Simulation summary

VMo2W3 (space group P4/mmm) by MACE-MPA-0 (machine-learned potential) -> elastic stiffness c44 98.39 GPa, Poisson's ratio (Hill) 0.338, longitudinal wave velocity of the polycrystalline aggregate 5.896 km s⁻¹, polycrystalline transverse sound velocity 2.918 km s⁻¹, Debye characteristic temperature from elastic data 391.0 K
tetragonal Cs2MgBr4 (space group I4/mmm, no. 139) by GGA-PBEsol -> elastic stiffness c44 3.86 GPa, Poisson's ratio (Hill) 0.310, longitudinal wave velocity of the polycrystalline aggregate 2.601 km s⁻¹, polycrystalline transverse sound velocity 1.366 km s⁻¹, Debye characteristic temperature from elastic data 138.1 K